First-principles data

1. Bi<sub>2</sub>ZnCa (P4/nmm): r2SCAN meta-GGA average vacancy-set energy 0.46 eV
2. Th<sub>5</sub>Si<sub>4</sub> (P4<sub>1</sub>2<sub>1</sub>2): r2SCAN meta-GGA average vacancy-set energy 1.42 eV
3. ZnVNb<sub>4</sub>Sb<sub>2</sub> (I4/mcm): r2SCAN meta-GGA average vacancy-set energy 1.81 eV
4. Al<sub>3</sub>Nb<sub>2</sub>Hf<sub>3</sub> (P6<sub>3</sub>/mcm): r2SCAN meta-GGA average vacancy-set energy 2.93 eV